Calculated properties

Q: What does r²SCAN give for a single interstitial Zn atom in a-Pd80Si20 (relaxed from the largest voids, mean over sites) (remark: a learned potential made the glass)?
A: The q_Bader(Zn) at the lowest-barrier saddle point is 0.52 e, the Bader volume of Zn at the saddle point of the lowest-barrier hop is 11.3 Å3, the local magnetic moment of Zn at the transition state of the lowest-barrier jump is 0 Bohr magnetons and the dNN(Zn) at the saddle point of the lowest-barrier hop is 2.40 angstrom.

Q: What does r²SCAN on r²SCAN+rVV10 geometries give for a surface Zn atom (bonded to 4 O; 1.3 Å below the adsorbate-free surface's top heavy atom; one of 2 alike) beside the adsorbed product of the step OH* + H2S → SH* + H2O on (0001) face of wurtzite-structure ZnO after hydroxylation, carrying 5.6 OH bridges per nm² (coverage 0.92 per nm²) (remark: the slab has an unscreened polarization field; the product may have lower forms)?
A: The atoms-in-molecules (AIM) charge on Zn in the ground state is 1.28 e and the Bader charge on Zn in the core-hole state, including the charge of the hole is 1.84 e.

Task: estimate the r²SCAN result for vacancy-mediated migration of Zn in MoP (P-6m2, no. 187) (on P's site, paired with a vacancy of P).
Answer: net Bader charge of the Zn atom in the transition state -0.19 e, μ(Zn) at the transition state 0 Bohr magnetons, relaxation volume ΔV_rel at the transition state -0.9 Å3, minimum Zn-Mo distance at the transition state 2.53 angstrom and minimum Zn-P distance at the transition state 3.08 angstrom

Q: What does r²SCAN give for a single interstitial Zn atom in a-W39Si23N38 (relaxed from the largest voids, mean over sites) (remark: a learned potential made the glass)?
A: The Bader partial charge of zinc at rest, not at the saddle point is 0.71 e, the Bader atomic volume of Zn in the relaxed resting position is 12.5 Å3, the local magnetic moment of Zn in the relaxed position is 0 Bohr magnetons and the separation of the zinc atom from its closest neighbor in the relaxed state is 2.00 angstrom.

Q: What does r²SCAN give for an Au_Zn center in sphalerite (ZnS) (charge -1, atom: Zn with 4 S at 2.28 to 2.35 Å, 3.8 Å from the defect)?
A: The QTAIM atomic charge of Zn in the ground state is 0.94 e and the Zn Bader charge variation ΔQ with respect to the perfect lattice is 0.00 e.

Q: What does r²SCAN give for the v_O–Zn_Cu pair in Cu2O (Pn-3m, no. 224) (charge -1, atom: Zn with 1 O at 2.01 Å and 2 Cu at 2.44 to 2.58 Å, part of the defect)?
A: The QTAIM atomic charge of Zn in the ground state is 0.39 e.

Task: estimate the r²SCAN result for an Zn atom occupying an Mo site in amorphous Mo2C (mean over sites) (remark: a learned potential made the glass).
Answer: QTAIM charge of Zn 0.08 e, atomic volume of Zn from Bader analysis 12.3 Å3, magnetic moment of Zn 0 Bohr magnetons and distance from Zn to its nearest neighbor 2.25 angstrom

Task: estimate the r²SCAN on r²SCAN+rVV10 geometries result for a Zn atom (in C2H5Zn; bonded to C, and to 2 O and Ga of the surface) of reacted ZnEt2 (split into C2H5Zn (on Ga and O) and C2H5 (on Ga)) on clean (010) surface of β-Ga2O3 (coverage 0.73 per nm²) (remark: the surface is metastable, as it has a lower form; other products may be lower).
Answer: atoms-in-molecules (AIM) charge on Zn in the ground state 1.08 e, Bader charge on Zn in the core-hole state, including the charge of the hole 1.62 e and adsorbate Bader electron gain in the core-hole state (overstates charge transfer) 0.27